Relaxed structures from a DFT study of Mg on Ga's site next to Mn on Ga's site in GaN (P63mc)

They can include metastable forms and reference structures, such as a clean host or a free molecule. Learned potentials proposed many of the starting structures, and made any amorphous part.

A periodic cell (Ga148MgMnN150, charge +1, net moment 2 μB), relaxed in r2SCAN:
300
Lattice="15.919 0 0 -7.9595 13.7863 0 0 0 15.5531" pbc="T T T"
Ga 3.193 1.813 0.008
Ga 6.374 1.837 0.006
Ga 9.543 1.837 0.006
Ga 12.724 1.813 0.008
Ga 4.786 4.597 0.006
Ga 7.959 4.597 0.002
Ga 11.132 4.597 0.006
Ga -3.198 7.363 0.008
Ga -0.001 7.365 0.012
Ga 3.197 7.363 0.008
Ga 6.371 7.355 0.004
Ga 9.547 7.355 0.004
Ga -4.777 10.106 0.003
Ga -1.594 10.113 0.003
Ga 1.593 10.113 0.003
Ga 4.775 10.106 0.003
Ga 7.959 10.113 0.003
Ga -6.357 12.866 0
Ga -3.184 12.865 0
Ga -0.001 12.867 0.001
Ga 3.182 12.865 0
Ga 6.356 12.866 0
N -1.581 4.591 1.926
N 1.58 4.591 1.926
N -0.001 1.848 2.009
N 3.187 1.836 1.957
N 6.368 1.839 1.956
N 9.549 1.839 1.956
N 12.73 1.836 1.957
N 4.773 4.595 1.954
N 7.959 4.595 1.953
N 11.145 4.595 1.954
N -3.184 7.35 1.955
N -0.001 7.353 1.954
N 3.182 7.35 1.955
N 6.367 7.351 1.955
N 9.551 7.351 1.955
N -4.775 10.107 1.955
N -1.593 10.108 1.954
N 1.591 10.108 1.954
N 4.774 10.107 1.955
N 7.959 10.109 1.954
N -6.367 12.866 1.955
N -3.184 12.866 1.953
N -0.001 12.867 1.953
N 3.183 12.866 1.953
N 6.365 12.866 1.955
Ga 1.578 0.925 2.592
Ga 4.776 0.917 2.595
Ga 7.959 0.918 2.595
Ga 11.142 0.917 2.595
Ga 14.34 0.925 2.592
Ga -0.001 3.655 2.604
Ga 3.182 3.668 2.587
Ga 6.368 3.675 2.595
Ga 9.55 3.675 2.595
Ga 12.736 3.668 2.587
Ga -1.591 6.432 2.59
Ga 1.59 6.432 2.59
Ga 4.777 6.433 2.596
Ga 7.959 6.433 2.594
Ga 11.141 6.433 2.596
Ga -3.185 9.192 2.596
Ga -0.001 9.195 2.596
Ga 3.184 9.192 2.596
Ga 6.368 9.192 2.593
Ga 9.55 9.192 2.593
Ga -4.779 11.949 2.593
Ga -1.593 11.949 2.592
Ga 1.592 11.949 2.592
Ga 4.777 11.949 2.593
Ga 7.959 11.951 2.591
N 4.776 0.919 4.549
N 7.959 0.919 4.547
N 11.141 0.919 4.549
N 3.18 3.677 4.542
N 6.367 3.677 4.547
N 9.551 3.677 4.547
N 12.738 3.677 4.542
N -1.593 6.432 4.542
N 1.592 6.432 4.542
N 4.775 6.433 4.548
N 7.959 6.433 4.547
N 11.143 6.433 4.548
N -3.184 9.19 4.548
N -0.001 9.189 4.548
N 3.182 9.19 4.548
N 6.367 9.19 4.546
N 9.551 9.19 4.546
N -4.775 11.946 4.547
N -1.592 11.947 4.546
N 1.591 11.947 4.546
N 4.774 11.946 4.547
N 7.959 11.949 4.548
N 1.598 0.916 4.556
N 14.32 0.916 4.556
N -0.001 3.687 4.56
Ga -0.001 1.834 5.17
Ga 3.183 1.836 5.184
Ga 6.368 1.838 5.184
Ga 9.55 1.838 5.184
Ga 12.735 1.836 5.184
Ga -1.595 4.598 5.185
Ga 1.594 4.598 5.185
Ga 4.774 4.595 5.182
Ga 7.959 4.596 5.185
Ga 11.143 4.595 5.182
Ga -3.185 7.353 5.183
Ga -0.001 7.352 5.181
Ga 3.184 7.353 5.183
Ga 6.368 7.353 5.184
Ga 9.55 7.353 5.184
Ga -4.777 10.11 5.184
Ga -1.593 10.111 5.184
Ga 1.592 10.111 5.184
Ga 4.776 10.11 5.184
Ga 7.959 10.111 5.182
Ga -6.367 12.866 5.184
Ga -3.185 12.866 5.183
Ga -0.001 12.867 5.183
Ga 3.183 12.866 5.183
Ga 6.366 12.866 5.184
N -0.001 1.837 7.136
N 3.183 1.841 7.145
N 6.368 1.839 7.138
N 9.55 1.839 7.138
N 12.735 1.841 7.145
N -1.596 4.599 7.142
N 1.595 4.599 7.142
N 4.774 4.595 7.139
N 7.959 4.596 7.139
N 11.144 4.595 7.139
N -3.183 7.352 7.14
N -0.001 7.352 7.141
N 3.182 7.352 7.14
N 6.367 7.352 7.138
N 9.551 7.352 7.138
N -4.776 10.109 7.139
N -1.593 10.11 7.139
N 1.591 10.11 7.139
N 4.775 10.109 7.139
N 7.959 10.109 7.137
N -6.368 12.868 7.143
N -3.184 12.867 7.138
N -0.001 12.867 7.138
N 3.183 12.867 7.138
N 6.366 12.868 7.143
Ga -0.001 3.674 7.745
Ga 1.59 0.918 7.77
Ga 4.778 0.917 7.772
Ga 7.959 0.918 7.774
Ga 11.139 0.917 7.772
Ga 14.327 0.918 7.77
Ga 3.186 3.677 7.772
Ga 6.368 3.676 7.774
Ga 9.55 3.676 7.774
Ga 12.731 3.677 7.772
Ga -1.594 6.437 7.772
Ga 1.592 6.437 7.772
Ga 4.777 6.435 7.773
Ga 7.959 6.434 7.775
Ga 11.141 6.435 7.773
Ga -3.185 9.193 7.774
Ga -0.001 9.195 7.772
Ga 3.184 9.193 7.774
Ga 6.368 9.191 7.774
Ga 9.55 9.191 7.774
Ga -4.775 11.947 7.774
Ga -1.592 11.949 7.774
Ga 1.591 11.949 7.774
Ga 4.774 11.947 7.774
Ga 7.959 11.945 7.773
N 1.585 0.926 9.742
N 4.776 0.919 9.727
N 7.959 0.92 9.728
N 11.142 0.919 9.727
N 14.333 0.926 9.742
N -0.001 3.677 9.712
N 3.177 3.68 9.741
N 6.364 3.678 9.731
N 9.553 3.678 9.731
N 12.741 3.68 9.741
N -1.59 6.43 9.741
N 1.589 6.43 9.741
N 4.775 6.434 9.73
N 7.959 6.434 9.73
N 11.143 6.434 9.73
N -3.184 9.189 9.731
N -0.001 9.192 9.729
N 3.182 9.189 9.731
N 6.367 9.191 9.729
N 9.551 9.191 9.729
N -4.777 11.95 9.729
N -1.593 11.949 9.729
N 1.591 11.949 9.729
N 4.775 11.95 9.729
N 7.959 11.947 9.726
Ga -0.001 1.849 10.339
Ga -1.584 4.593 10.324
Ga 1.583 4.593 10.324
Ga 3.191 1.834 10.361
Ga 6.369 1.838 10.365
Ga 9.549 1.838 10.365
Ga 12.727 1.834 10.361
Ga 4.778 4.6 10.364
Ga 7.959 4.597 10.365
Ga 11.14 4.6 10.364
Ga -3.19 7.355 10.363
Ga -0.001 7.363 10.364
Ga 3.189 7.355 10.363
Ga 6.369 7.355 10.366
Ga 9.549 7.355 10.366
Ga -4.778 10.11 10.365
Ga -1.594 10.113 10.366
Ga 1.593 10.113 10.366
Ga 4.777 10.11 10.365
Ga 7.959 10.109 10.367
Ga -6.371 12.862 10.362
Ga -3.184 12.866 10.367
Ga -0.001 12.868 10.367
Ga 3.183 12.866 10.367
Ga 6.369 12.862 10.362
N 3.192 1.84 12.309
N 6.368 1.841 12.318
N 9.55 1.841 12.318
N 12.726 1.84 12.309
N -1.5 4.55 12.349
N 1.499 4.55 12.349
N 4.754 4.596 12.322
N 7.959 4.597 12.32
N 11.163 4.596 12.322
N -3.176 7.337 12.32
N 3.174 7.337 12.32
N -0.001 7.358 12.32
N 6.364 7.351 12.321
N 9.554 7.351 12.321
N -4.777 10.108 12.319
N -1.594 10.109 12.32
N 1.593 10.109 12.32
N 4.776 10.108 12.319
N 7.959 10.112 12.321
N -6.378 12.878 12.311
N -3.187 12.867 12.32
N -0.001 12.868 12.321
N 3.186 12.867 12.32
N 6.376 12.878 12.311
N -0.001 1.955 12.375
Mn -0.001 3.686 12.949
Ga 1.648 0.9 12.999
Ga 4.79 0.913 12.967
Ga 7.959 0.919 12.962
Ga 11.128 0.913 12.967
Ga 14.27 0.9 12.999
Ga 3.205 3.645 12.979
Ga 12.713 3.645 12.979
Ga 6.368 3.674 12.962
Ga 9.549 3.674 12.962
Ga 4.778 6.435 12.967
Ga 7.959 6.436 12.962
Ga 11.14 6.435 12.967
Ga -1.581 6.47 12.979
Ga 1.579 6.47 12.979
Ga -3.185 9.194 12.962
Ga -0.001 9.209 12.964
Ga 3.183 9.194 12.962
Ga 6.369 9.191 12.964
Ga 9.549 9.191 12.964
Ga -4.776 11.947 12.966
Ga 4.775 11.947 12.966
Ga 7.959 11.948 12.97
Ga -1.593 11.95 12.962
Ga 1.592 11.95 12.962
N -0.001 3.785 14.71
N 1.671 0.878 14.891
N 4.797 0.919 14.913
N 7.959 0.919 14.913
N 11.12 0.919 14.913
N 14.247 0.878 14.891
N 3.187 3.672 14.912
N 6.368 3.677 14.912
N 9.55 3.677 14.912
N 12.731 3.672 14.912
N -1.597 6.449 14.913
N 1.596 6.449 14.913
N 4.776 6.433 14.916
N 7.959 6.433 14.913
N 11.142 6.433 14.916
N -3.182 9.188 14.911
N -0.001 9.191 14.913
N 3.181 9.188 14.911
N 6.367 9.188 14.914
N 9.55 9.188 14.914
N -4.767 11.931 14.912
N -1.59 11.946 14.913
N 1.589 11.946 14.913
N 4.765 11.931 14.912
N 7.959 11.948 14.915
Mg -0.001 1.809 15.528
Ga -1.633 4.624 15.542
Ga 1.632 4.624 15.542

A periodic cell (Ga148MgMnN150, net moment 3 μB), relaxed in r2SCAN:
300
Lattice="15.919 0 0 -7.9595 13.7863 0 0 0 15.5531" pbc="T T T"
Ga 0.001 1.833 0.002
Ga 3.182 1.838 0.002
Ga 6.366 1.84 -0.001
Ga 9.553 1.846 0.004
Ga 12.737 1.837 0.003
Ga -1.597 4.586 0.005
Ga 1.593 4.581 0.004
Ga 4.774 4.596 0.001
Ga 7.957 4.597 0.001
Ga 11.137 4.59 0.004
Ga -3.206 7.354 0
Ga 3.185 7.352 0.002
Ga 6.366 7.354 0.001
Ga 9.548 7.353 -0.001
Ga 4.788 10.116 0.004
Ga 7.958 10.111 0.002
Ga -6.36 12.863 0.001
Ga -0.013 12.886 0
Ga 3.189 12.876 0.005
Ga 6.372 12.869 0.002
N 0 7.36 1.927
N 1.585 10.106 1.927
N 0 1.837 1.955
N 3.183 1.839 1.956
N 6.367 1.84 1.953
N 9.552 1.84 1.957
N 12.736 1.838 1.956
N -1.592 4.594 1.956
N 1.59 4.595 1.955
N 4.773 4.597 1.954
N 7.958 4.596 1.954
N 11.142 4.593 1.957
N -3.189 7.349 1.955
N 3.182 7.353 1.952
N 6.365 7.354 1.954
N 9.549 7.352 1.953
N -4.776 10.108 1.954
N -1.583 10.105 2.007
N 4.775 10.111 1.955
N 7.958 10.11 1.956
N -6.367 12.866 1.954
N -3.182 12.868 1.954
N 0.001 12.873 1.955
N 3.185 12.867 1.956
N 6.368 12.867 1.955
Ga 1.593 0.917 2.592
Ga 4.776 0.914 2.591
Ga 7.958 0.919 2.593
Ga 11.142 0.92 2.594
Ga 14.328 0.919 2.594
Ga -0.001 3.675 2.594
Ga 3.183 3.675 2.594
Ga 6.366 3.676 2.592
Ga 9.549 3.677 2.594
Ga 12.733 3.677 2.594
Ga -1.595 6.439 2.583
Ga 1.588 6.436 2.585
Ga 4.774 6.434 2.593
Ga 7.959 6.435 2.592
Ga 11.142 6.435 2.593
Ga -3.168 9.198 2.588
Ga -0.015 9.199 2.596
Ga 3.179 9.193 2.585
Ga 6.368 9.191 2.594
Ga 9.556 9.192 2.591
Ga -4.77 11.944 2.588
Ga -1.591 11.93 2.588
Ga 1.585 11.948 2.583
Ga 4.776 11.949 2.594
Ga 7.962 11.948 2.592
N 1.592 0.919 4.546
N 4.775 0.92 4.547
N 7.96 0.921 4.548
N 11.143 0.919 4.547
N 14.327 0.919 4.547
N 0 3.676 4.547
N 3.183 3.677 4.548
N 6.366 3.678 4.546
N 9.549 3.677 4.547
N 12.735 3.676 4.547
N -1.59 6.435 4.541
N 1.59 6.434 4.541
N 4.773 6.435 4.547
N 7.957 6.434 4.546
N 11.142 6.432 4.548
N 3.183 9.192 4.541
N 6.366 9.191 4.548
N 9.55 9.191 4.547
N -4.775 11.947 4.546
N 1.592 11.945 4.541
N 4.776 11.948 4.547
N 7.959 11.948 4.546
N -3.189 9.187 4.555
N 0.01 9.185 4.556
N -1.591 11.954 4.555
Ga 0.001 1.837 5.184
Ga 3.184 1.837 5.183
Ga 6.366 1.839 5.183
Ga 9.55 1.839 5.183
Ga 12.735 1.838 5.184
Ga -1.592 4.597 5.181
Ga 1.591 4.596 5.183
Ga 4.774 4.596 5.184
Ga 7.958 4.596 5.184
Ga 11.142 4.596 5.184
Ga -3.185 7.354 5.182
Ga 0 7.352 5.186
Ga 3.18 7.354 5.181
Ga 6.366 7.353 5.184
Ga 9.55 7.353 5.183
Ga -4.775 10.108 5.184
Ga -1.592 10.11 5.172
Ga 1.593 10.11 5.186
Ga 4.775 10.11 5.183
Ga 7.96 10.11 5.183
Ga -6.365 12.866 5.182
Ga -3.182 12.867 5.184
Ga -0.002 12.867 5.182
Ga 3.182 12.867 5.181
Ga 6.369 12.867 5.184
N 0 1.838 7.138
N 3.183 1.838 7.138
N 6.366 1.84 7.137
N 9.551 1.839 7.137
N 12.736 1.838 7.138
N -1.593 4.595 7.136
N 1.591 4.597 7.139
N 4.774 4.597 7.139
N 7.957 4.596 7.138
N 11.142 4.595 7.137
N -0.001 7.35 7.143
N -3.184 7.351 7.141
N 3.18 7.355 7.14
N 6.365 7.353 7.139
N 9.549 7.352 7.137
N -4.775 10.108 7.142
N -1.589 10.108 7.138
N 1.594 10.112 7.143
N 4.774 10.11 7.139
N 7.959 10.11 7.138
N -6.367 12.867 7.136
N -3.182 12.867 7.142
N 0.002 12.868 7.141
N 3.184 12.868 7.136
N 6.368 12.867 7.138
Ga 1.592 0.918 7.775
Ga 4.776 0.919 7.775
Ga 7.959 0.922 7.773
Ga 11.143 0.921 7.774
Ga 14.327 0.919 7.776
Ga -0.001 3.675 7.775
Ga 3.183 3.675 7.776
Ga 6.366 3.677 7.776
Ga 9.549 3.677 7.775
Ga 12.733 3.676 7.774
Ga -1.594 6.43 7.775
Ga 1.59 6.433 7.779
Ga 4.774 6.434 7.776
Ga 7.958 6.434 7.776
Ga 11.14 6.432 7.773
Ga -3.181 9.19 7.773
Ga 0.001 9.19 7.769
Ga 3.183 9.192 7.779
Ga 6.368 9.192 7.776
Ga 9.551 9.19 7.775
Ga -4.776 11.948 7.774
Ga -1.59 11.946 7.773
Ga 4.776 11.949 7.775
Ga 7.961 11.948 7.775
Ga 1.593 11.951 7.775
N 1.593 0.917 9.729
N 4.777 0.918 9.729
N 7.958 0.923 9.726
N 11.142 0.921 9.727
N 14.327 0.919 9.729
N -0.001 3.674 9.729
N 3.182 3.676 9.73
N 6.364 3.678 9.73
N 9.548 3.678 9.728
N 12.733 3.676 9.727
N -1.594 6.429 9.731
N 1.587 6.434 9.74
N 4.77 6.436 9.731
N 7.956 6.435 9.73
N 11.139 6.432 9.726
N -3.175 9.19 9.738
N 0.007 9.186 9.735
N 3.18 9.195 9.74
N 6.367 9.192 9.73
N 9.553 9.19 9.729
N -4.774 11.947 9.726
N -1.587 11.941 9.738
N 4.777 11.95 9.729
N 7.961 11.948 9.729
N 1.595 11.952 9.731
Ga 0.001 1.835 10.368
Ga 3.184 1.836 10.368
Ga 6.366 1.84 10.369
Ga 9.551 1.841 10.367
Ga 12.735 1.838 10.367
Ga -1.595 4.588 10.369
Ga 1.589 4.59 10.368
Ga 4.773 4.596 10.369
Ga 7.957 4.597 10.369
Ga 11.14 4.594 10.367
Ga -3.19 7.345 10.366
Ga -0.009 7.345 10.363
Ga 3.182 7.354 10.371
Ga 6.365 7.354 10.369
Ga 9.549 7.353 10.369
Ga -4.775 10.111 10.365
Ga -1.582 10.104 10.357
Ga 1.594 10.121 10.363
Ga 4.779 10.114 10.368
Ga 7.962 10.11 10.368
Ga -6.365 12.865 10.369
Ga -3.184 12.866 10.365
Ga 0.003 12.876 10.366
Ga 3.189 12.873 10.369
Ga 6.371 12.867 10.368
N 0.003 1.834 12.322
N 3.184 1.836 12.32
N 6.365 1.841 12.321
N 9.553 1.843 12.319
N 12.738 1.836 12.32
N -1.598 4.579 12.321
N 1.586 4.596 12.322
N 4.77 4.599 12.322
N 7.955 4.598 12.322
N 11.14 4.591 12.319
N -3.193 7.334 12.31
N -0.04 7.345 12.344
N 3.171 7.36 12.325
N 6.361 7.356 12.322
N 9.547 7.353 12.321
N -4.764 10.109 12.312
N 1.578 10.148 12.344
N 4.772 10.115 12.322
N 7.962 10.11 12.32
N -6.361 12.863 12.322
N -3.177 12.857 12.312
N 0.011 12.884 12.31
N 3.195 12.88 12.321
N 6.372 12.866 12.322
N -1.533 10.076 12.359
Mn 0.017 9.181 12.939
Ga 1.594 0.914 12.963
Ga 4.777 0.915 12.965
Ga 7.96 0.933 12.966
Ga 11.145 0.929 12.963
Ga 14.329 0.918 12.962
Ga -0.004 3.669 12.964
Ga 3.183 3.673 12.963
Ga 6.363 3.679 12.963
Ga 9.547 3.679 12.963
Ga 12.727 3.669 12.963
Ga -1.625 6.407 12.97
Ga 1.593 6.426 12.971
Ga 4.772 6.435 12.963
Ga 7.955 6.435 12.963
Ga 11.132 6.425 12.966
Ga -3.204 9.154 12.987
Ga 3.191 9.193 12.971
Ga 6.37 9.193 12.963
Ga 9.555 9.191 12.965
Ga -4.768 11.943 12.967
Ga 7.965 11.948 12.963
Ga -1.571 11.984 12.987
Ga 1.598 11.99 12.97
Ga 4.779 11.955 12.964
N 0.11 9.127 14.753
N 1.591 0.917 14.915
N 4.767 0.934 14.913
N 7.969 0.942 14.914
N 11.145 0.924 14.915
N 14.327 0.919 14.914
N -0.002 3.672 14.916
N 3.183 3.676 14.914
N 6.364 3.681 14.914
N 9.548 3.678 14.914
N 12.731 3.672 14.915
N -1.604 6.421 14.915
N 1.602 6.414 14.914
N 4.773 6.435 14.914
N 7.953 6.434 14.914
N 11.128 6.413 14.914
N -3.255 9.139 14.888
N 3.205 9.192 14.914
N 6.367 9.192 14.914
N 9.534 9.19 14.913
N -4.773 11.946 14.915
N 7.96 11.949 14.915
N -1.583 12.035 14.888
N 1.596 11.965 14.915
N 4.778 11.952 14.916
Ga 0 7.319 15.526
Ga -4.773 10.096 15.548
Mg -1.596 10.112 15.516
Ga 1.621 10.127 15.526
Ga -3.17 12.871 15.548

A periodic cell (Ga148MgMnN150, charge -1, net moment 4 μB), relaxed in r2SCAN:
300
Lattice="15.919 0 0 -7.9595 13.7863 0 0 0 15.5531" pbc="T T T"
Ga 0.002 1.834 0.001
Ga 3.186 1.835 0.001
Ga 9.554 1.841 0.001
Ga 12.737 1.837 0.003
Ga -1.593 4.593 0.003
Ga 1.598 4.579 0.005
Ga 4.777 4.593 0
Ga 7.96 4.595 -0.001
Ga 11.141 4.591 0.001
Ga 3.187 7.35 0.001
Ga 6.37 7.353 0
Ga 4.793 10.112 0.005
Ga 7.963 10.11 0.001
Ga 3.185 12.869 0.003
Ga 6.372 12.867 0.001
N -4.772 10.106 1.947
N -3.179 12.866 1.947
N 0.002 1.835 1.955
N 3.185 1.836 1.956
N 6.369 1.838 1.951
N 9.554 1.839 1.956
N 12.738 1.836 1.957
N -1.59 4.59 1.957
N 1.595 4.588 1.96
N 4.776 4.594 1.956
N 7.96 4.595 1.954
N 11.144 4.592 1.956
N -3.184 7.347 1.951
N 0.006 7.344 1.955
N 3.187 7.351 1.957
N 6.369 7.352 1.956
N 9.552 7.351 1.951
N -1.577 10.101 2.007
N 1.603 10.109 1.955
N 4.783 10.111 1.96
N 7.962 10.109 1.956
N -6.365 12.865 1.952
N 0.004 12.87 1.951
N 3.189 12.868 1.957
N 6.371 12.867 1.955
Ga 1.595 0.915 2.59
Ga 4.779 0.91 2.586
Ga 7.96 0.914 2.587
Ga 11.144 0.918 2.593
Ga 14.329 0.918 2.593
Ga 0.001 3.674 2.594
Ga 3.186 3.672 2.595
Ga 6.368 3.674 2.59
Ga 9.552 3.676 2.592
Ga 12.736 3.676 2.593
Ga -1.592 6.436 2.586
Ga 1.593 6.431 2.593
Ga 4.777 6.433 2.593
Ga 7.962 6.434 2.59
Ga 11.148 6.435 2.587
Ga -3.161 9.197 2.581
Ga -0.005 9.194 2.591
Ga 3.187 9.191 2.593
Ga 6.372 9.19 2.595
Ga 9.561 9.192 2.586
Ga -4.766 11.942 2.579
Ga -1.586 11.925 2.581
Ga 1.59 11.946 2.586
Ga 4.778 11.948 2.594
Ga 7.964 11.947 2.59
N 1.592 0.918 4.545
N 4.776 0.921 4.542
N 7.961 0.922 4.544
N 11.144 0.919 4.547
N 14.328 0.918 4.548
N 0.001 3.675 4.549
N 3.184 3.676 4.549
N 6.367 3.677 4.545
N 9.55 3.677 4.546
N 12.735 3.675 4.547
N -1.591 6.432 4.544
N 1.595 6.43 4.549
N 4.776 6.433 4.549
N 7.958 6.433 4.545
N 11.141 6.431 4.544
N 3.188 9.19 4.549
N 6.368 9.19 4.549
N 9.55 9.19 4.542
N -4.775 11.948 4.539
N 1.594 11.947 4.544
N 4.777 11.948 4.549
N 7.96 11.948 4.545
N -3.189 9.186 4.55
N 0.012 9.184 4.556
N -1.59 11.954 4.55
Ga 0.001 1.837 5.185
Ga 3.185 1.837 5.182
Ga 6.367 1.837 5.18
Ga 9.551 1.838 5.183
Ga 12.735 1.838 5.185
Ga -1.592 4.597 5.183
Ga 1.592 4.595 5.187
Ga 4.776 4.595 5.186
Ga 7.959 4.596 5.184
Ga 11.143 4.596 5.183
Ga -3.184 7.353 5.179
Ga 0.001 7.352 5.186
Ga 3.183 7.353 5.188
Ga 6.367 7.352 5.186
Ga 9.552 7.353 5.18
Ga -4.774 10.108 5.177
Ga -1.589 10.108 5.168
Ga 1.593 10.109 5.186
Ga 4.776 10.109 5.187
Ga 7.961 10.109 5.182
Ga -6.364 12.865 5.18
Ga -3.182 12.866 5.177
Ga 0 12.867 5.179
Ga 3.182 12.866 5.183
Ga 6.369 12.866 5.185
N -0.001 1.838 7.139
N 3.181 1.84 7.136
N 6.366 1.841 7.134
N 9.551 1.84 7.136
N 12.735 1.838 7.138
N -1.593 4.594 7.137
N 1.59 4.597 7.141
N 4.773 4.598 7.139
N 7.957 4.596 7.137
N 11.141 4.594 7.136
N -3.186 7.348 7.133
N -0.002 7.352 7.141
N 3.18 7.355 7.143
N 6.364 7.353 7.139
N 9.548 7.352 7.134
N -4.781 10.111 7.131
N -1.592 10.11 7.131
N 1.591 10.112 7.141
N 4.773 10.11 7.141
N 7.956 10.111 7.136
N -6.37 12.868 7.134
N -3.188 12.871 7.131
N 0.002 12.871 7.133
N 3.184 12.868 7.137
N 6.366 12.868 7.139
Ga 1.591 0.919 7.776
Ga 4.774 0.92 7.773
Ga 7.958 0.921 7.774
Ga 11.142 0.92 7.776
Ga 14.326 0.919 7.778
Ga -0.002 3.677 7.779
Ga 3.181 3.677 7.778
Ga 6.365 3.677 7.777
Ga 9.55 3.677 7.776
Ga 12.734 3.677 7.776
Ga -1.594 6.434 7.776
Ga 1.587 6.436 7.785
Ga 4.771 6.436 7.781
Ga 7.957 6.435 7.777
Ga 11.141 6.434 7.774
Ga -3.186 9.19 7.764
Ga -0.003 9.192 7.78
Ga 3.179 9.194 7.785
Ga 6.365 9.192 7.778
Ga 9.55 9.191 7.773
Ga -4.777 11.948 7.771
Ga 1.59 11.95 7.776
Ga 4.774 11.949 7.779
Ga 7.959 11.948 7.776
Ga -1.593 11.95 7.764
N 1.59 0.92 9.728
N 4.773 0.925 9.724
N 7.957 0.927 9.724
N 11.141 0.922 9.728
N 14.325 0.92 9.731
N -0.003 3.677 9.731
N 3.18 3.68 9.73
N 6.363 3.68 9.73
N 9.547 3.678 9.728
N 12.732 3.676 9.728
N -1.598 6.431 9.726
N 1.583 6.438 9.739
N 4.768 6.438 9.734
N 7.954 6.435 9.73
N 11.135 6.432 9.724
N -3.196 9.186 9.711
N -0.006 9.194 9.735
N 3.175 9.196 9.739
N 6.362 9.192 9.73
N 9.544 9.19 9.724
N -4.779 11.95 9.72
N 7.957 11.949 9.728
N -1.594 11.96 9.711
N 1.591 11.954 9.726
N 4.773 11.95 9.731
Ga -0.001 1.839 10.371
Ga 3.182 1.84 10.369
Ga 6.364 1.84 10.369
Ga 9.549 1.84 10.369
Ga 12.733 1.839 10.37
Ga -1.596 4.596 10.373
Ga 1.587 4.598 10.375
Ga 4.771 4.598 10.371
Ga 7.956 4.597 10.37
Ga 11.14 4.596 10.369
Ga -3.189 7.352 10.363
Ga -0.015 7.356 10.387
Ga 3.175 7.358 10.379
Ga 6.362 7.355 10.371
Ga 9.548 7.354 10.369
Ga -4.78 10.11 10.362
Ga -1.612 10.121 10.356
Ga 1.582 10.121 10.387
Ga 4.771 10.112 10.375
Ga 7.957 10.11 10.369
Ga -6.367 12.867 10.369
Ga -3.187 12.87 10.362
Ga -0.002 12.872 10.363
Ga 3.181 12.87 10.373
Ga 6.366 12.867 10.371
N 0 1.836 12.323
N 3.181 1.841 12.32
N 6.365 1.843 12.32
N 9.551 1.843 12.32
N 12.736 1.838 12.322
N -1.602 4.578 12.323
N 1.591 4.589 12.324
N 4.772 4.599 12.324
N 7.956 4.597 12.322
N 11.139 4.593 12.32
N -3.194 7.339 12.306
N -0.028 7.304 12.337
N 3.173 7.358 12.33
N 6.362 7.354 12.324
N 9.545 7.352 12.32
N -4.793 10.112 12.305
N -1.634 10.134 12.278
N 4.78 10.113 12.324
N 7.956 10.111 12.32
N 1.62 10.159 12.337
N -6.37 12.868 12.32
N -3.195 12.881 12.305
N 0.006 12.882 12.306
N 3.193 12.884 12.323
N 6.369 12.868 12.323
Ga 1.593 0.917 12.961
Ga 4.773 0.919 12.963
Ga 7.957 0.922 12.962
Ga 11.144 0.926 12.964
Ga 14.327 0.919 12.962
Ga -0.003 3.675 12.963
Ga 3.182 3.675 12.964
Ga 6.364 3.678 12.962
Ga 9.548 3.678 12.962
Ga 12.729 3.672 12.964
Ga -1.612 6.419 12.97
Ga 1.58 6.432 12.973
Ga 4.768 6.438 12.965
Ga 7.956 6.435 12.962
Ga 11.139 6.433 12.962
Ga -3.196 9.184 12.957
Mn -0.006 9.194 12.976
Ga 3.179 9.202 12.973
Ga 6.367 9.193 12.964
Ga 9.55 9.193 12.963
Ga -4.771 11.945 12.956
Ga 7.961 11.948 12.961
Ga -1.592 11.961 12.957
Ga 1.594 11.972 12.97
Ga 4.775 11.951 12.963
N 1.592 0.917 14.915
N 4.769 0.933 14.913
N 7.971 0.938 14.913
N 11.147 0.922 14.917
N 14.328 0.918 14.915
N 0 3.67 14.917
N 3.188 3.669 14.916
N 6.368 3.678 14.915
N 9.551 3.676 14.915
N 12.734 3.671 14.917
N -1.593 6.423 14.921
N 1.615 6.4 14.921
N 4.781 6.43 14.917
N 7.958 6.432 14.915
N 11.133 6.414 14.913
N -3.249 9.143 14.872
N 0.147 9.106 14.858
N 3.224 9.188 14.921
N 6.376 9.19 14.916
N 9.536 9.189 14.913
N -4.773 11.946 14.908
N 7.961 11.949 14.915
N -1.583 12.029 14.872
N 1.601 11.954 14.921
N 4.781 11.951 14.917
Ga 6.369 1.835 15.548
Ga 0.023 7.327 15.549
Ga -3.193 7.36 15.541
Ga 9.554 7.353 15.548
Ga -4.762 10.093 15.536
Mg -1.57 10.097 15.505
Ga 1.625 10.102 15.549
Ga -6.358 12.861 15.549
Ga -3.162 12.863 15.536
Ga -0.011 12.871 15.541
